Task: estimate the r2SCAN meta-GGA result for BeO (space group P63mc) (wurtzite phase, under pure shear stress on the (10-10) plane in the [-12-10] direction).
Answer: minimum Be–O distance at maximum stress among atoms that are neighbors in the unstrained crystal 1.59 angstrom and d_max(Be–O) at peak stress over pairs that are neighbors at zero strain 1.77 angstrom